DFT results

| formula | space group | case | functional | remark | DOS near EF (about ±0.4 eV) [states/eV per atom] |
|---|---|---|---|---|---|
| Ag3In4 | Amm2 | Cd substituting for In (11-fold site), 25% Cd | r2SCAN meta-GGA | doubtful | 0.274 |
| CoNiB2 | Amm2 | C substituting for B (next to 2 B), 12.5% C | GGA-PBEsol | doubtful: the average over energy may be far from the value at the Fermi level itself, and can even change the other way | 0.476 |
| WPt | P4/mmm | neutral W vacancy, 32-atom cell | LAK | - | 0.669 |
| Ti2TaVSi4 | Pmmm | - | AM05 | - | 0.595 |